Simulation summary

compound; case; theory; remark; result
hexafluorobutadiene adsorbed on Ge(100)-(2×1), with one Cl on each dimer atom; coverage 0.78 per nm², intact; rev-vdW-DF2//r2SCAN+rVV10; not checked against measurements; E_slab+ads − E_slab − E_ads,free -0.26 eV
methylated silica glass (SiCOH) with three Si atoms per methyl group (simulation cell Si₃₀C₁₀O₅₅H₃₀); reaction Si-CH3 + H2S → Si-SH + CH4 of one molecule with one Si-CH3 bond, for one 1.84 Å Si–C bond selected for low transition-state energy, attacked Si coordinated by 3 O and 1 C, leaving C by 3 H and 1 Si, at 109°, 111° and 112° to the breaking bond; r2SCAN+rVV10; the glass is a bond-switching model; "zero-point shift in the energy of the molecular precursor state at the bond (free gas and empty glass as reference) 0.04 eV; ZPE of the transition state minus that of the free gas and the empty glass 0.00 eV; ΔZPE of reaction (free gas + empty glass → reacted glass + gas-phase by-product) 0.07 eV"